Computed values

PET-OMat-S+D3(BJ) (machine-learned potential) run on anatase-type zirconium oxide [I4₁/amd], +1.5% [001] uniaxial strain finished: strain energy per atom = 1.324 meV/atom, σ_uniaxial (tensile > 0) = 1.947 GPa
PBE+D3(BJ) run on WMoS₂Se₂ [P6̄m2], biaxial ε∥ = +0.5%, (0001) plane finished: strain energy per atom = 0.655 meV/atom, mean biaxial stress (tension positive) = 1.278 GPa
GFN1-xTB (tight binding) run on W₂Mo₂S₅Se₃ [P3m1], biaxial ε∥ = -1.5%, (0001) plane (remark: doubtful: it relaxed to a cell whose proportions differ from the given one's by over 8%) finished: strain energy per atom = 5.067 meV/atom, mean biaxial stress (tension positive) = -3.125 GPa
PET-MAD-S 1.6 (machine-learned potential) run on SnSiGe₂ [R3m], +2.4% [0001] uniaxial strain finished: strain energy per atom = 4.983 meV/atom, σ_uniaxial (tensile > 0) = 2.608 GPa
PBEsol run on HfSi₃O₈ [C2/m], applied [010]–[100] shear of +2.25% finished: strain energy per atom = 2.540 meV/atom, tangential stress = 4.123 GPa
MACE-MPA-0 (machine-learned potential) run on MoRu [P-6m2], -3.6% biaxial strain in the (0001) plane, other dimensions held finished: strain energy per atom = 87.51 meV/atom, mean biaxial stress (tension positive) = -30.27 GPa
PET-OMat-S (machine-learned potential) run on Mg2GeSiN4 [Pc], +1.5% uniaxial strain along [010], other dimensions held finished: strain energy per atom = 2.132 meV/atom, σ_uniaxial (tensile > 0) = 4.045 GPa
PET-OMat-S (machine-learned potential) run on In₃GaSe₄, nanosheet, biaxially strained in plane by +4% finished: strain energy per atom = 21.67 meV/atom, mean normal membrane stress (tension positive) = 2.271 N/m
PBE run on ZrTi₃O₈ [P4̄m2], biaxial ε∥ = +2.4%, (001) plane finished: strain energy per atom = 11.00 meV/atom, mean biaxial stress (tension positive) = 6.079 GPa
PBEsol run on Tl2Te5 [I4/m], -1.6% biaxial strain in the (110) plane finished: strain energy per atom = 2.986 meV/atom, mean biaxial stress (tension positive) = -0.856 GPa
PET-OMAD-S (machine-learned potential) run on MgW [Cmmm], under biaxial strain of +1.5% in the (001) plane, other dimensions fixed finished: strain energy per atom = 9.682 meV/atom, mean biaxial stress (tension positive) = 6.063 GPa
PBEsol run on In₃P₂As [Cc], -1% [001] uniaxial strain finished: strain energy per atom = 0.736 meV/atom, σ_uniaxial (tensile > 0) = -0.821 GPa
vdW-DF-cx run on HfSeTe [P2/m], -2.4% [100] uniaxial strain finished: strain energy per atom = 1.819 meV/atom, σ_uniaxial (tensile > 0) = -0.968 GPa
PET-OMAD-S+D3(BJ) (machine-learned potential) run on InGa₃SeS₃ [P3m1], -2% [0001] uniaxial strain finished: strain energy per atom = 1.586 meV/atom, σ_uniaxial (tensile > 0) = -1.217 GPa
rigid-ion Morse (force field) run on MgZnO₂ [P4mm], +1.5% [001] uniaxial strain, lateral dimensions fixed finished: strain energy per atom = 1.869 meV/atom, σ_uniaxial (tensile > 0) = 4.138 GPa
PET-OMat-S (machine-learned potential) run on famatinite Cu₃SbS₄ [I4̄2m], biaxial ε∥ = +3%, (100) plane finished: strain energy per atom = 7.224 meV/atom, mean biaxial stress (tension positive) = 1.980 GPa
PET-OMAD-S (machine-learned potential) run on GeSi₂ [I4̄m2], +2% [001] uniaxial strain, lateral dimensions fixed finished: strain energy per atom = 3.212 meV/atom, σ_uniaxial (tensile > 0) = 2.479 GPa
PBEsol run on MgZnS₂ [Cm], biaxial ε∥ = -1.2%, (001) plane finished: strain energy per atom = 2.530 meV/atom, mean biaxial stress (tension positive) = -1.376 GPa
PBE run on CdHgSeTe [Pmm2], biaxial ε∥ = -1%, (001) plane finished: strain energy per atom = 0.874 meV/atom, mean biaxial stress (tension positive) = -0.396 GPa
PBEsol run on NbP (niobium monophosphide) [I4₁md], biaxial ε∥ = +2%, (001) plane finished: strain energy per atom = 14.93 meV/atom, mean biaxial stress (tension positive) = 7.666 GPa
PET-OMat-S (machine-learned potential) run on beta-NaFeO2-type magnesium silicon nitride, +2.4% [010] uniaxial strain finished: strain energy per atom = 3.945 meV/atom, σ_uniaxial (tensile > 0) = 4.844 GPa
PBEsol run on BaSrTi₂O₆ (BST 50/50) [Fm3̄m], biaxial ε∥ = -0.75%, (001) plane finished: strain energy per atom = 1.682 meV/atom, mean biaxial stress (tension positive) = -2.882 GPa
PBE run on Sn₂Ge₃Si₃ [Cm], +1.6% [001] uniaxial strain, lateral dimensions fixed finished: strain energy per atom = 2.147 meV/atom, σ_uniaxial (tensile > 0) = 1.744 GPa
PBE run on 2H-aluminium nitride, +2.4% [112̄0] uniaxial strain finished: strain energy per atom = 5.751 meV/atom, σ_uniaxial (tensile > 0) = 7.218 GPa
r2SCAN run on In₂GaPSb₂ [I4̄m2], -1% [001] uniaxial strain finished: strain energy per atom = 0.489 meV/atom, σ_uniaxial (tensile > 0) = -0.530 GPa
PBE+D3(BJ) run on Sb₂Se₂Te [R3̄m], biaxial ε∥ = +2%, (0001) plane finished: strain energy per atom = 5.397 meV/atom, mean biaxial stress (tension positive) = 1.533 GPa
MACE-MPA-0 (machine-learned potential) run on Ag₂In [Cm], biaxial ε∥ = +2.4%, (001) plane (remark: doubtful) finished: strain energy per atom = -19.43 meV/atom, mean biaxial stress (tension positive) = -0.515 GPa
PET-OMAD-S+D3(BJ) (machine-learned potential) run on β-SbO2 [C2/c], -1.5% uniaxial strain along [100] finished: strain energy per atom = 2.013 meV/atom, σ_uniaxial (tensile > 0) = -3.483 GPa
PBE run on W₂MoO₉ [P3̄m1], biaxial ε∥ = +3.6%, (0001) plane finished: strain energy per atom = 30.53 meV/atom, mean biaxial stress (tension positive) = 9.895 GPa
r2SCAN run on CuAu-ordered copper indium disulfide, -1% [100] uniaxial strain finished: strain energy per atom = 0.550 meV/atom, σ_uniaxial (tensile > 0) = -0.834 GPa
PBE+D3(BJ) run on wurtzite InSb [P63mc], +1% biaxial strain in the (11-20) plane finished: strain energy per atom = 1.525 meV/atom, mean biaxial stress (tension positive) = 0.750 GPa
SevenNet-0 (machine-learned potential) run on TiRu₂Al [P4/mmm], +2% [001] uniaxial strain finished: strain energy per atom = 2.325 meV/atom, σ_uniaxial (tensile > 0) = 2.673 GPa